DFT results

orthorhombic CrAl2 intermetallic in Cmcm, Ga at the Al position (next to 8 Al and 6 Cr), 1/32 substitution by DFT (PBEsol) → substitution energy E_sub 0.12 eV
monoclinic NiCo2Se4, (001)-oriented surface, thickness t = 5.3 Å by r2SCAN meta-GGA → average DOS within approximately ±0.2 eV of the Fermi level 0.842 states/eV per atom
triclinic molybdenum oxide (MoO3) in P1, neutral vacant Mo site (site 3 of 4), periodic cell with 32 atoms by SCAN+rVV10 → total spin magnetic moment of the cell 4 μ_B, largest atomic spin magnetic moment 1.212 μ_B
tetragonal tantalum silicide (Ta2Si) in I4/mcm, K at the Ta position, 1/16 substitution by r2SCAN meta-GGA → substitution energy E_sub 6.04 eV
monoclinic Ca2NiSn2 intermetallic in C2/m, Al at the Sn position (9-fold site), 1/12 substitution by HSE06 hybrid DFT → average DOS within approximately ±0.4 eV of the Fermi level 0.423 states/eV per atom
tetragonal Ta2WAl intermetallic in P4/mmm, Ge at the Al position, 1/8 substitution by r²SCAN+SOC → average DOS within approximately ±0.4 eV of the Fermi level 0.503 states/eV per atom
WCrB in Pnma, (100) surface, 8.8 Å film by DFT (PBEsol) → γ_surf 3.74 J/m²
rhombohedral Ca3La2 intermetallic in R-3m by BEEF-vdW → theoretical energy band gap 0.00 eV